Calculated properties

According to PET-OMat-S (machine-learned potential), BiY<sub>4</sub>P<sub>3</sub>S<sub>4</sub> [I-42m] (remark: doubtful: the cell and its end members may not have kept one structure) has an energy of mixing from YBiS and YPS in the P4/nmm structure of 17.17 meV/atom.